{"formula": "Nb2NiAl3", "sg": "R-3m, No. 166", "xc": "r²SCAN", "average DOS within approximately ±0.2 eV of the Fermi level [states/eV per atom]": 0.563}
{"formula": "NiGaO3", "sg": "P63/mmc, No. 194", "case": "+0.5% biaxial strain in the (11-20) plane", "xc": "DFT-LDA", "average DOS within approximately ±0.2 eV of the Fermi level [states/eV per atom]": 0.263, "spin polarization near the Fermi level [%]": 98.04, "highest spin magnetic moment among all atomic sites [Bohr magnetons]": 0.728}
{"formula": "BaPdGa", "sg": "P4/nmm, No. 129", "xc": "PBEsol+SOC", "average DOS within approximately ±0.2 eV of the Fermi level [states/eV per atom]": 0.702}
{"formula": "Cu7Ge", "sg": "Fm-3m", "case": "+0.75% shear strain between [110] and [001]", "xc": "r²SCAN", "average DOS within approximately ±0.2 eV of the Fermi level [states/eV per atom]": 0.256, "energy relative to the unstrained structure [meV atom⁻¹]": 0.189, "shear stress component [GPa]": 0.675}